HSE06 hybrid DFT run on orthorhombic GeSr2 [Pnma, orthorhombic], (100)-oriented surface, outermost layer Sr, subsurface Sr and 2 Ge, from the bulk band edges finished: valence band maximum below the vacuum level = 2.36 eV